compound	symmetry	theory	current spin polarization P (majority minus minority) [%]	lowest plasma frequency ω<sub>p</sub> along any direction [eV]	maximum plasma frequency over all directions [eV]	ρ<sub>0λ</sub> [10⁻¹⁶ Ω m²]	ρλ along the best axis [10⁻¹⁶ Ω m²]	ρλ figure of merit along the least favorable axis [10⁻¹⁶ Ω m²]
Li<sub>4</sub>Ba<sub>3</sub>Bi<sub>4</sub>	Immm	r2SCAN meta-GGA	0.00	0.47	1.80	127.1	66.8	610.3